First-principles data

We ran r²SCAN on Al5N6 (Imm2) (remark: without LO-TO splitting) and found that its highest-frequency Γ mode without LO–TO splitting is 2269 1/cm.
When Mg₂V₃S₅ (C2/m) is calculated with r²SCAN (remark: without LO-TO splitting), the highest-frequency Γ mode without LO–TO splitting is 360 1/cm.